At the r2SCAN+rVV10 level, ordered MgTe₀.₇₅Se₀.₂₅ (space group P4̄m2) shows an aa component of the lattice thermal conductivity tensor at 300 K (BTE with r2SCAN force constants) of 10.79 W/(m·K), a lattice thermal conductivity along the b axis at 300 K (BTE, r2SCAN) of 10.79 W/(m·K), a c-axis lattice thermal conductivity at 300 K from the Boltzmann transport equation with r2SCAN of 8.70 W/(m·K), a phonon mean free path at which the normalized cumulative κL reaches 0.5 (BTE with r2SCAN, T = 300 K) of 94.7 nm, a lattice contribution to the thermal conductivity at 300 K (directional average, single isotope per element, r2SCAN + BTE) of 10.57 W/(m·K) and a fractional four-phonon contribution to the inverse lifetime of heat-carrying phonons at 300 K from Boltzmann transport theory at the r2SCAN level of 15.8 %. At the DFT (r2SCAN) level, ZnGa10O16 (space group R3m) shows an aa component of the lattice thermal conductivity tensor at 300 K (BTE with r2SCAN force constants) of 13.26 W/(m·K), a lattice thermal conductivity along the b axis at 300 K (BTE, r2SCAN) of 13.26 W/(m·K), a c-axis lattice thermal conductivity at 300 K from the Boltzmann transport equation with r2SCAN of 13.55 W/(m·K), a phonon mean free path at which the normalized cumulative κL reaches 0.5 (BTE with r2SCAN, T = 300 K) of 104.3 nm, a lattice contribution to the thermal conductivity at 300 K (directional average, single isotope per element, r2SCAN + BTE) of 13.49 W/(m·K) and a fractional four-phonon contribution to the inverse lifetime of heat-carrying phonons at 300 K from Boltzmann transport theory at the r2SCAN level of 3.5 %. At the DFT (r2SCAN) level, ordered Mg₀.₅Hg₀.₅SiAs₂ (space group I4̄) shows an aa component of the lattice thermal conductivity tensor at 300 K (BTE with r2SCAN force constants) of 3.85 W/(m·K), a lattice thermal conductivity along the b axis at 300 K (BTE, r2SCAN) of 3.85 W/(m·K), a c-axis lattice thermal conductivity at 300 K from the Boltzmann transport equation with r2SCAN of 3.07 W/(m·K), a phonon mean free path at which the normalized cumulative κL reaches 0.5 (BTE with r2SCAN, T = 300 K) of 62.1 nm, a lattice contribution to the thermal conductivity at 300 K (directional average, single isotope per element, r2SCAN + BTE) of 3.64 W/(m·K) and a fractional four-phonon contribution to the inverse lifetime of heat-carrying phonons at 300 K from Boltzmann transport theory at the r2SCAN level of 22.2 %. According to r2SCAN+rVV10, Sr2GaGeN (space group P21/m) has an aa component of the lattice thermal conductivity tensor at 300 K (BTE with r2SCAN force constants) of 3.69 W/(m·K), a lattice thermal conductivity along the b axis at 300 K (BTE, r2SCAN) of 5.98 W/(m·K), a c-axis lattice thermal conductivity at 300 K from the Boltzmann transport equation with r2SCAN of 2.65 W/(m·K), a phonon mean free path at which the normalized cumulative κL reaches 0.5 (BTE with r2SCAN, T = 300 K) of 31.1 nm, a lattice contribution to the thermal conductivity at 300 K (directional average, single isotope per element, r2SCAN + BTE) of 4.28 W/(m·K) and a fractional four-phonon contribution to the inverse lifetime of heat-carrying phonons at 300 K from Boltzmann transport theory at the r2SCAN level of 7.1 %. According to DFT (r2SCAN), Mn₂AlCr₃Se₈ (space group R3̄m) (remark: without scattering by spins) has an aa component of the lattice thermal conductivity tensor at 300 K (BTE with r2SCAN force constants) of 9.83 W/(m·K), a lattice thermal conductivity along the b axis at 300 K (BTE, r2SCAN) of 9.83 W/(m·K), a c-axis lattice thermal conductivity at 300 K from the Boltzmann transport equation with r2SCAN of 9.30 W/(m·K), a lattice contribution to the thermal conductivity at 300 K (directional average, single isotope per element, r2SCAN + BTE) of 9.90 W/(m·K) and a phonon thermal conductivity κph in the direction where it is highest, from the Boltzmann equation with r2SCAN at 300 K of 9.83 W/(m·K). At the DFT (r2SCAN) level, Zn2SiO4-III (space group Pnma) shows an aa component of the lattice thermal conductivity tensor at 300 K (BTE with r2SCAN force constants) of 8.86 W/(m·K), a lattice thermal conductivity along the b axis at 300 K (BTE, r2SCAN) of 12.90 W/(m·K), a c-axis lattice thermal conductivity at 300 K from the Boltzmann transport equation with r2SCAN of 12.85 W/(m·K), a phonon mean free path at which the normalized cumulative κL reaches 0.5 (BTE with r2SCAN, T = 300 K) of 117.4 nm, a lattice contribution to the thermal conductivity at 300 K (directional average, single isotope per element, r2SCAN + BTE) of 11.85 W/(m·K) and a fractional four-phonon contribution to the inverse lifetime of heat-carrying phonons at 300 K from Boltzmann transport theory at the r2SCAN level of 8.0 %. According to DFT (r2SCAN), Zn₂AsI (space group I4̄2d) has an aa component of the lattice thermal conductivity tensor at 300 K (BTE with r2SCAN force constants) of 0.82 W/(m·K), a lattice thermal conductivity along the b axis at 300 K (BTE, r2SCAN) of 0.82 W/(m·K), a c-axis lattice thermal conductivity at 300 K from the Boltzmann transport equation with r2SCAN of 0.97 W/(m·K), a phonon mean free path at which the normalized cumulative κL reaches 0.5 (BTE with r2SCAN, T = 300 K) of 9.5 nm, a lattice contribution to the thermal conductivity at 300 K (directional average, single isotope per element, r2SCAN + BTE) of 0.88 W/(m·K) and a fractional four-phonon contribution to the inverse lifetime of heat-carrying phonons at 300 K from Boltzmann transport theory at the r2SCAN level of 24.1 %. According to DFT (r2SCAN), Na₂GeO₃ (space group Cmc2₁) has an aa component of the lattice thermal conductivity tensor at 300 K (BTE with r2SCAN force constants) of 4.31 W/(m·K), a lattice thermal conductivity along the b axis at 300 K (BTE, r2SCAN) of 4.51 W/(m·K), a c-axis lattice thermal conductivity at 300 K from the Boltzmann transport equation with r2SCAN of 6.16 W/(m·K), a phonon mean free path at which the normalized cumulative κL reaches 0.5 (BTE with r2SCAN, T = 300 K) of 24.6 nm, a lattice contribution to the thermal conductivity at 300 K (directional average, single isotope per element, r2SCAN + BTE) of 5.02 W/(m·K) and a fractional four-phonon contribution to the inverse lifetime of heat-carrying phonons at 300 K from Boltzmann transport theory at the r2SCAN level of 10.0 %. According to DFT (r2SCAN), SrLa₂WO₇ (space group P2₁/c) has an aa component of the lattice thermal conductivity tensor at 300 K (BTE with r2SCAN force constants) of 2.41 W/(m·K), a lattice thermal conductivity along the b axis at 300 K (BTE, r2SCAN) of 2.02 W/(m·K), a c-axis lattice thermal conductivity at 300 K from the Boltzmann transport equation with r2SCAN of 2.27 W/(m·K), a phonon mean free path at which the normalized cumulative κL reaches 0.5 (BTE with r2SCAN, T = 300 K) of 36.3 nm, a lattice contribution to the thermal conductivity at 300 K (directional average, single isotope per element, r2SCAN + BTE) of 2.18 W/(m·K) and a fractional four-phonon contribution to the inverse lifetime of heat-carrying phonons at 300 K from Boltzmann transport theory at the r2SCAN level of 4.6 %. According to r2SCAN+rVV10, CaPb₃Se₄ (space group Cmmm) has an aa component of the lattice thermal conductivity tensor at 300 K (BTE with r2SCAN force constants) of 1.60 W/(m·K), a lattice thermal conductivity along the b axis at 300 K (BTE, r2SCAN) of 1.46 W/(m·K), a c-axis lattice thermal conductivity at 300 K from the Boltzmann transport equation with r2SCAN of 1.63 W/(m·K), a phonon mean free path at which the normalized cumulative κL reaches 0.5 (BTE with r2SCAN, T = 300 K) of 15.3 nm, a lattice contribution to the thermal conductivity at 300 K (directional average, single isotope per element, r2SCAN + BTE) of 1.57 W/(m·K) and a fractional four-phonon contribution to the inverse lifetime of heat-carrying phonons at 300 K from Boltzmann transport theory at the r2SCAN level of 12.5 %. According to DFT (r2SCAN), ordered Hf₀.₇₅Ti₀.₂₅O₂ (space group P1̄) has an aa component of the lattice thermal conductivity tensor at 300 K (BTE with r2SCAN force constants) of 4.42 W/(m·K), a lattice thermal conductivity along the b axis at 300 K (BTE, r2SCAN) of 4.44 W/(m·K), a c-axis lattice thermal conductivity at 300 K from the Boltzmann transport equation with r2SCAN of 4.80 W/(m·K), a phonon mean free path at which the normalized cumulative κL reaches 0.5 (BTE with r2SCAN, T = 300 K) of 21.7 nm, a lattice contribution to the thermal conductivity at 300 K (directional average, single isotope per element, r2SCAN + BTE) of 4.55 W/(m·K) and a fractional four-phonon contribution to the inverse lifetime of heat-carrying phonons at 300 K from Boltzmann transport theory at the r2SCAN level of 9.5 %. At the DFT (r2SCAN) level, wurtz-stannite Li₂CdGeS₄ shows an aa component of the lattice thermal conductivity tensor at 300 K (BTE with r2SCAN force constants) of 6.31 W/(m·K), a lattice thermal conductivity along the b axis at 300 K (BTE, r2SCAN) of 3.55 W/(m·K), a c-axis lattice thermal conductivity at 300 K from the Boltzmann transport equation with r2SCAN of 5.08 W/(m·K), a phonon mean free path at which the normalized cumulative κL reaches 0.5 (BTE with r2SCAN, T = 300 K) of 123.5 nm, a lattice contribution to the thermal conductivity at 300 K (directional average, single isotope per element, r2SCAN + BTE) of 5.10 W/(m·K) and a fractional four-phonon contribution to the inverse lifetime of heat-carrying phonons at 300 K from Boltzmann transport theory at the r2SCAN level of 9.7 %.